Simulation summary

[DD-PBE0 on HSE06 geometries] hafnium oxide in Pca2₁, no. 29, hafnium-site yttrium adjacent to hafnium-site tantalum, charge +1, spin 1/2, about C1 symmetry, nucleus: Hf with 7 O at 2.05 to 2.21 Å, 2.15 Å from the atom with the most spin (remark: the electron may be partly the host's own; the isotropic part lacks core polarization): Hf-177 isotropic HFCC = -20.0 MHz, axial part (A∥ − A_iso)/2 of the ¹⁷⁷Hf hyperfine tensor = 0.67 MHz